Task: estimate the r2SCAN+rVV10 result for Ag2InAlTe4 (I-4).
Answer: silver phonon band centre 78 cm-1, indium phonon band centre 116 cm-1, aluminum phonon band centre 278 cm-1 and tellurium phonon band centre 109 cm-1

Task: estimate the r²SCAN result for SrAlRuO6 (P312).
Answer: strontium phonon band centre 113 cm-1, aluminum phonon band centre 392 cm-1, ruthenium phonon band centre 265 cm-1 and oxygen phonon band centre 440 cm-1

Q: What does r²SCAN give for Zn3GaAlSe6 (R3)?
A: The zinc phonon band centre is 145 cm-1, the gallium phonon band centre is 176 cm-1, the aluminum phonon band centre is 307 cm-1 and the selenium phonon band centre is 154 cm-1.

Task: estimate the r2SCAN+U result for Sr3ZnNiO6 (R-3c).
Answer: strontium phonon band centre 154 cm-1, zinc phonon band centre 162 cm-1, nickel phonon band centre 356 cm-1 and oxygen phonon band centre 396 cm-1

Q: What does r2SCAN+rVV10 give for Al2Se3 (aluminum selenide) (Cc)?
A: The aluminum phonon band centre is 311 cm-1 and the selenium phonon band centre is 147 cm-1.

Q: What does r2SCAN+rVV10 give for BaSrSiS4 (P21/m)?
A: The barium phonon band centre is 81 cm-1, the strontium phonon band centre is 108 cm-1, the silicon phonon band centre is 403 cm-1 and the sulfur phonon band centre is 229 cm-1.

Q: What does r2SCAN+rVV10 give for RbBiTe2 (R-3m)?
A: The rubidium phonon band centre is 73 cm-1, the bismuth phonon band centre is 67 cm-1 and the tellurium phonon band centre is 87 cm-1.

Q: What does r²SCAN give for half-Heusler ScAuSn (F-43m)?
A: The arithmetic mean of the phonon frequencies is 146 cm-1, the Debye temperature from the mean phonon frequency is 281 K, the largest phonon band gap is 46 cm-1, the zero-point energy correction is 27.2 meV atom⁻¹ and the constant-volume specific heat (Cv, 298 K) is 0.198 J g⁻¹ K⁻¹.

Task: estimate the r²SCAN result for LaVGe3 (P6_3/mmc).
Answer: lanthanum phonon band centre 109 cm-1, vanadium phonon band centre 216 cm-1 and germanium phonon band centre 166 cm-1

Q: What does r2SCAN+rVV10 give for CuGaSnSe4 (I-4)?
A: The copper phonon band centre is 119 cm-1, the gallium phonon band centre is 175 cm-1, the tin phonon band centre is 140 cm-1 and the selenium phonon band centre is 150 cm-1.

Task: estimate the r²SCAN result for D019 Mg3Sn.
Answer: magnesium phonon band centre 180 cm-1 and tin phonon band centre 84 cm-1

Task: estimate the r²SCAN result for BaSrSn (Pnma).
Answer: barium phonon band centre 63 cm-1, strontium phonon band centre 98 cm-1 and tin phonon band centre 83 cm-1

Q: What does r2SCAN+rVV10 give for AlSiTe (R-3m)?
A: The aluminum phonon band centre is 286 cm-1, the silicon phonon band centre is 306 cm-1 and the tellurium phonon band centre is 107 cm-1.

Q: What does r²SCAN give for Mg2Rh3O8 (C2/m)?
A: The arithmetic mean of the phonon frequencies is 380 cm-1, the Debye temperature from the mean phonon frequency is 729 K, the largest phonon band gap is 11 cm-1, the zero-point energy correction is 70.7 meV atom⁻¹ and the constant-volume specific heat (Cv, 298 K) is 0.498 J g⁻¹ K⁻¹.

Task: estimate the r2SCAN+rVV10 result for TlAgI2 (I4/mcm).
Answer: thallium phonon band centre 37 cm-1, silver phonon band centre 64 cm-1 and iodine phonon band centre 74 cm-1

Q: What does r²SCAN give for KVOF4 (P2_1/c)?
A: The potassium phonon band centre is 109 cm-1, the vanadium phonon band centre is 393 cm-1, the oxygen phonon band centre is 440 cm-1 and the fluorine phonon band centre is 304 cm-1.

Task: estimate the r2SCAN+U result for SrMgNi(PO4)2 (P-1).
Answer: strontium phonon band centre 130 cm-1, magnesium phonon band centre 308 cm-1, nickel phonon band centre 224 cm-1, phosphorus phonon band centre 643 cm-1 and oxygen phonon band centre 514 cm-1

Q: What does r2SCAN+rVV10 give for GeSb2Te4 (R3m)?
A: The germanium phonon band centre is 117 cm-1, the antimony phonon band centre is 90 cm-1 and the tellurium phonon band centre is 90 cm-1.

Task: estimate the r²SCAN result for SrCd2P2 (P-3m1).
Answer: strontium phonon band centre 111 cm-1, cadmium phonon band centre 95 cm-1 and phosphorus phonon band centre 240 cm-1

Q: What does r2SCAN+U give for Bi3FeO7 (P2_1)?
A: The arithmetic mean of the phonon frequencies is 286 cm-1, the Debye temperature from the mean phonon frequency is 549 K, the largest phonon band gap is 7 cm-1, the zero-point energy correction is 53.3 meV atom⁻¹ and the constant-volume specific heat (Cv, 298 K) is 0.286 J g⁻¹ K⁻¹.

Task: estimate the r²SCAN result for Ag2HgSiSe2S2 (Fmm2).
Answer: silver phonon band centre 69 cm-1, mercury phonon band centre 52 cm-1, silicon phonon band centre 359 cm-1, selenium phonon band centre 150 cm-1 and sulfur phonon band centre 249 cm-1

Q: What does r²SCAN give for VNiSi (Pnma)?
A: The arithmetic mean of the phonon frequencies is 272 cm-1, the Debye temperature from the mean phonon frequency is 522 K, the largest phonon band gap is 95 cm-1, the zero-point energy correction is 50.6 meV atom⁻¹ and the constant-volume specific heat (Cv, 298 K) is 0.466 J g⁻¹ K⁻¹.

Task: estimate the r²SCAN result for α-cadmium sulfate.
Answer: cadmium phonon band centre 112 cm-1, sulfur phonon band centre 679 cm-1 and oxygen phonon band centre 506 cm-1

Task: estimate the r²SCAN result for Ca3Ni7B2 (R-3m).
Answer: arithmetic mean of the phonon frequencies 246 cm-1, Debye temperature from the mean phonon frequency 472 K, largest phonon band gap 189 cm-1, zero-point energy correction 45.8 meV atom⁻¹ and constant-volume specific heat (Cv, 298 K) 0.472 J g⁻¹ K⁻¹